{"compound": "Li2MgPd2In2", "space_group": "R-3m", "method": "DFT (r2SCAN)", "hyperbolic bandwidth [eV]": 0.00, "mean interband ε″ (800–2500 nm)": 25}
{"compound": "Sr2MgIr3As4", "space_group": "P-4m2", "method": "DFT (r2SCAN)", "hyperbolic bandwidth [eV]": 0.00, "mean interband ε″ (800–2500 nm)": 29}
{"compound": "Ru2MnAl", "space_group": "P4/mmm", "method": "DFT (r2SCAN)", "hyperbolic bandwidth [eV]": 0.00, "mean interband ε″ (800–2500 nm)": 36}
{"compound": "Y2Sn3Sb", "space_group": "I41/amd", "method": "DFT (r2SCAN)", "hyperbolic bandwidth [eV]": 0.00, "mean interband ε″ (800–2500 nm)": 42}
{"compound": "SrPdAuGa2", "space_group": "P4/nmm", "method": "DFT (r2SCAN)", "hyperbolic bandwidth [eV]": 0.00, "mean interband ε″ (800–2500 nm)": 42}
{"compound": "Ca2AuZn2", "space_group": "C2/m", "method": "DFT (r2SCAN)", "hyperbolic bandwidth [eV]": 0.00, "mean interband ε″ (800–2500 nm)": 42}
{"compound": "La2PdGa7", "space_group": "P-4m2", "method": "DFT (r2SCAN)", "hyperbolic bandwidth [eV]": 0.00, "mean interband ε″ (800–2500 nm)": 48}
{"compound": "Ca2Au2Ga", "space_group": "Immm", "method": "DFT (r2SCAN)", "hyperbolic bandwidth [eV]": 0.00, "mean interband ε″ (800–2500 nm)": 47}
{"compound": "Ag2InGa", "space_group": "R-3m", "method": "DFT (r2SCAN)", "hyperbolic bandwidth [eV]": 0.00, "mean interband ε″ (800–2500 nm)": 29}
{"compound": "In9Sn2Bi", "space_group": "P4/mmm", "method": "DFT (r2SCAN)", "hyperbolic bandwidth [eV]": 0.00, "mean interband ε″ (800–2500 nm)": 56}
{"compound": "Ca4Au9Al13", "space_group": "P-6m2", "method": "DFT (r2SCAN)", "hyperbolic bandwidth [eV]": 0.00, "mean interband ε″ (800–2500 nm)": 57}
{"compound": "Ca2YMg3", "space_group": "P4/mmm", "method": "DFT (r2SCAN)", "hyperbolic bandwidth [eV]": 0.00, "mean interband ε″ (800–2500 nm)": 22}
{"compound": "FeNiGaAl", "space_group": "Pmmm", "method": "DFT (r2SCAN)", "hyperbolic bandwidth [eV]": 0.00, "mean interband ε″ (800–2500 nm)": 48}
{"compound": "Mg3Sc4S8", "space_group": "C2/m", "method": "DFT (r2SCAN)", "hyperbolic bandwidth [eV]": 0.06, "mean interband ε″ (800–2500 nm)": 1.4}
{"compound": "ZrPt2Ag", "space_group": "I4/mmm", "method": "DFT (r2SCAN)", "hyperbolic bandwidth [eV]": 0.16, "mean interband ε″ (800–2500 nm)": 12}
{"compound": "PdPtSi", "space_group": "P-62m", "method": "DFT (r2SCAN)", "hyperbolic bandwidth [eV]": 0.03, "mean interband ε″ (800–2500 nm)": 20}
{"compound": "BaRhPdIn2", "space_group": "P4/nmm", "method": "DFT (r2SCAN)", "hyperbolic bandwidth [eV]": 0.00, "mean interband ε″ (800–2500 nm)": 33}
{"compound": "NbAuZn", "space_group": "I4mm", "method": "DFT (r2SCAN)", "hyperbolic bandwidth [eV]": 0.00, "mean interband ε″ (800–2500 nm)": 40}
{"compound": "ordered Ba0.5Sr0.5InSn", "space_group": "P63/mmc", "method": "DFT (r2SCAN)", "hyperbolic bandwidth [eV]": 0.00, "mean interband ε″ (800–2500 nm)": 18}
{"compound": "Y3Pt3Zn", "space_group": "Cmcm", "method": "DFT (r2SCAN)", "hyperbolic bandwidth [eV]": 0.00, "mean interband ε″ (800–2500 nm)": 43}
{"compound": "SrPt2GaSi", "space_group": "P4/nmm", "method": "DFT (r2SCAN)", "hyperbolic bandwidth [eV]": 0.00, "mean interband ε″ (800–2500 nm)": 42}
{"compound": "Hf4PdGa", "space_group": "I422", "method": "DFT (r2SCAN)", "hyperbolic bandwidth [eV]": 0.00, "mean interband ε″ (800–2500 nm)": 55}
{"compound": "LaRu2Ga3", "space_group": "Cmcm", "method": "DFT (r2SCAN)", "hyperbolic bandwidth [eV]": 0.00, "mean interband ε″ (800–2500 nm)": 43}
{"compound": "Ba5LaIn6", "space_group": "Immm", "method": "DFT (r2SCAN)", "hyperbolic bandwidth [eV]": 0.00, "mean interband ε″ (800–2500 nm)": 29}
{"compound": "Sr3PdZn", "space_group": "P21/m", "method": "DFT (r2SCAN)", "hyperbolic bandwidth [eV]": 0.00, "mean interband ε″ (800–2500 nm)": 23}
{"compound": "Y5AuZn2", "space_group": "I4/mcm", "method": "DFT (r2SCAN)", "hyperbolic bandwidth [eV]": 0.00, "mean interband ε″ (800–2500 nm)": 46}
{"compound": "HfPdIn5", "space_group": "P4/mmm", "method": "DFT (r2SCAN)", "hyperbolic bandwidth [eV]": 0.00, "mean interband ε″ (800–2500 nm)": 39}
{"compound": "Pd3CuTe", "space_group": "P21/m", "method": "DFT (r2SCAN)", "hyperbolic bandwidth [eV]": 0.00, "mean interband ε″ (800–2500 nm)": 40}
{"compound": "Sc2ZnGa9", "space_group": "P4/mmm", "method": "DFT (r2SCAN)", "hyperbolic bandwidth [eV]": 0.00, "mean interband ε″ (800–2500 nm)": 81}
{"compound": "Y2Pd4InGe3", "space_group": "P-4m2", "method": "DFT (r2SCAN)", "hyperbolic bandwidth [eV]": 0.00, "mean interband ε″ (800–2500 nm)": 28}
{"compound": "Sr2LaPt4Ga3", "space_group": "P-4m2", "method": "DFT (r2SCAN)", "hyperbolic bandwidth [eV]": 0.00, "mean interband ε″ (800–2500 nm)": 33}
{"compound": "Ni8BP2", "space_group": "C2/m", "method": "DFT (r2SCAN)", "hyperbolic bandwidth [eV]": 0.00, "mean interband ε″ (800–2500 nm)": 33}